Calculated properties

| formula | symmetry | method | B0 [GPa] |
|---|---|---|---|
| Y2Rh3Ge | R-3m | r2SCAN | 148 |
| Mg3GeN | Pm-3m | r2SCAN | 87 |
| Sr2PdPtN2 | Pmmm | r2SCAN | 101 |
| ScNi4Cu | F-43m | r2SCAN | 158 |
| Ta2NbPt | P42/mmc | r2SCAN | 232 |
| Ti2IrSi2 | P4/mbm | r2SCAN | 195 |
| Mn2RhPd9 | P4/mmm | r2SCAN | 174 |
| MgHfZr2 | P4/mmm | r2SCAN | 76 |